{"compound": "VTl2F4", "space_group": "I4/mmm", "method": "HISS", "average volume per atom [A^3/atom]": 17.5}
{"compound": "Be2SnSiAs4", "space_group": "I-4", "method": "GGA-PBEsol", "Θ_D (elastic) [K]": 387.7}
{"compound": "V2CN", "space_group": "Amm2", "method": "DFT-LDA", "density of electronic states g(E) within roughly 0.4 eV on either side of the Fermi level [states/eV per atom]": 0.474}
{"compound": "Rb2ZnGeTe4", "space_group": "I-42m", "method": "PET-OMAD-S (machine-learned potential)", "average volume per atom [A^3/atom]": 32.8}